First-principles data

When Ge₂Hf₆Ni in P6̄2m ([0001] axis strained by +1%, remaining dimensions unchanged) is calculated with GGA-PBEsol (remark: without LO-TO splitting), the highest phonon wavenumber at q = 0 (without LO–TO splitting) is 220 cm^-1.

When Co4GeSi in P4/mmm (on the lattice of Pt4GeSi) is calculated with GGA-PBEsol (remark: without LO-TO splitting), the highest phonon wavenumber at q = 0 (without LO–TO splitting) is 286 cm^-1.

We ran HISS+SOC on Ag₂Br₄Zn in I4̄ (remark: without LO-TO splitting) and found that its highest phonon wavenumber at q = 0 (without LO–TO splitting) is 212 cm^-1.

We ran PET-OMAD-S (machine-learned potential) on Cu₃In₂ in C2/m (remark: doubtful: it relaxed to a cell whose proportions differ from the given one's by over 8%; without LO-TO splitting) and found that its highest phonon wavenumber at q = 0 (without LO–TO splitting) is 207 cm^-1.

We ran GGA-PBEsol on Al₂N₃Sc in Imm2 (remark: without LO-TO splitting) and found that its highest phonon wavenumber at q = 0 (without LO–TO splitting) is 673 cm^-1.

We ran HSE06 hybrid DFT on As₂Rh₃ in P3̄m1 (remark: without LO-TO splitting) and found that its highest phonon wavenumber at q = 0 (without LO–TO splitting) is 247 cm^-1.

We ran r2SCAN meta-GGA on AsCuPdSe in P4/nmm (remark: without LO-TO splitting) and found that its highest phonon wavenumber at q = 0 (without LO–TO splitting) is 226 cm^-1.

We ran PET-OMat-S (machine-learned potential) on FeV in Pm3̄m (-3% (001) biaxial strain) (remark: without LO-TO splitting) and found that its highest phonon wavenumber at q = 0 (without LO–TO splitting) is 213 cm^-1.

When BCl₂KSe₃Zn₂ in R32 is calculated with SevenNet-0 (machine-learned potential) (remark: doubtful: it relaxed to a cell whose proportions differ from the given one's by over 8%; without LO-TO splitting), the highest phonon wavenumber at q = 0 (without LO–TO splitting) is 687 cm^-1.

When Hf₃O₈Si in P4̄3m is calculated with GGA-PBEsol (remark: without LO-TO splitting), the highest phonon wavenumber at q = 0 (without LO–TO splitting) is 814 cm^-1.

When RbTaAs2 in I-42d (on the lattice of KTaAs2) is calculated with GGA-PBEsol (remark: without LO-TO splitting), the highest phonon wavenumber at q = 0 (without LO–TO splitting) is 307 cm^-1.

When Al₂F₄V in I4/mmm is calculated with HSE06 hybrid DFT (remark: without LO-TO splitting), the highest phonon wavenumber at q = 0 (without LO–TO splitting) is 634 cm^-1.